DFT results

Compound & Space group & System & Theory & Result \\
\hline
UAlSi & P6/mmm & - & r2SCAN & density 7.95 g/cm^3; energy relative to competing phases 80 meV per atom; cohesion energy 4.85 eV per atom; N(E$_{F}$) 0.54 per eV per atom \\
tetragonal CrBaCl$_{4}$ & I4/mcm, no. 140 & - & r2SCANh & band gap calculated with the r2SCANh hybrid functional 3.30 eV; E$_{g}$,dir − E$_{g}$ (r2SCANh) 0.09 eV \\
SrAlO(BO3) & P212121 & compare: mixture & LDA against the same mixture & formation energy with respect to competing phases (LDA) 42 meV per atom \\
trigonal ordered Sr$_{1.5}$Ca$_{1.5}$P$_{2}$ & P3m1, no. 156 & gap: HSE06, wavelength: 589, thickness: 500 & an independent-particle absorption spectrum (r2SCAN, shifted to HSE06's gap) & theoretical absorption onset offset E$_{onset}$ − E$_{g}$ 0.18 eV; spread of the absorption onset energy E$_{onset}$ between polarisations 0.29 eV; absorption coefficient at 589 nm 0.00 per μm; theoretical maximum solar cell efficiency for a film 500 nm thick 10.1 %; optical constant n at 589 nm 2.75; birefringence Δn at 589 nm 0.063 \\
tetragonal ordered Rb$_{0.2}$Li$_{0.8}$F & P4/nmm, no. 129 & - & r2SCAN0 & theoretical direct band gap 11.34 eV; density 3.34 g/cm^3; energy relative to competing phases 36 meV per atom \\
(SOCl2)2(Cl2) & C2/m & - & r2SCAN+D4 & magnetic moment per atom 0.00 Bohr magnetons per atom \\
CrTe & P-3m1 & - & r2SCAN+rVV10 & density 5.13 g/cm^3; cohesion energy 3.31 eV per atom; N(E$_{F}$) 0.417 per eV per atom \\
orthorhombic PdCs$_{4}$IBr & I2$_{1}$2$_{1}$2$_{1}$, no. 24 & - & r2SCAN+rVV10 & theoretical band gap 1.49 eV \\